{"compound": "4H-SiC(11-20) with all other sites capped by H", "system": "reaction Cl* + H* → HCl(g) (recombinative desorption) at two bonded surface atoms (Si-Cl and C-H), slab model with a 1.07 nm² lateral cell", "method": "HSE06-D3(BJ)//r2SCAN+rVV10", "remark": "not checked against measurements", "energy of reaction to the separated products [eV]": 4.14}